Compound  Space group  Theory  Formation energy from the elements [eV atom⁻¹]
BiTaO4  P-1  SevenNet-l3i5 (machine-learned potential)  -2.2